Within transition-state theory on optB88-vdW//r2SCAN+rVV10 (no better than guessing on published processes), the initial uptake of tricarbonyl(trimethylenemethane)ruthenium after the inhibitor butanal (100 Pa; a layer with a one-molecule gap in each cell wherever it stays) on pair of bare Ru(0001) and, as its reference, amorphous SiO₂ with 4.1 OH/nm² (precursor pressure of 10 Pa) (remark: r2SCAN+rVV10 missed its lab check on sticking probabilities; first steps on ideal surfaces, not a film's selectivity; one patch of a glass that a learned potential made; the limits are for a further step that takes 1 s or no time; the reference surface relaxed to a lower form; the slab has a lower form; this approach missed its lab check on selectivity; uptake on Ru(0001) is rough) is found to have a log10 uptake-rate ratio, Ru(0001) over SiO₂, at 250 °C (lower bound) of 0.6, a log10 uptake-rate ratio, Ru(0001) over SiO₂, at 350 °C (lower bound) of 0.8, an upper limit of the log10 uptake-rate ratio Ru(0001)/SiO₂ at 250 °C of 2.9 and an upper limit of the log10 uptake-rate ratio Ru(0001)/SiO₂ at 350 °C of 4.7.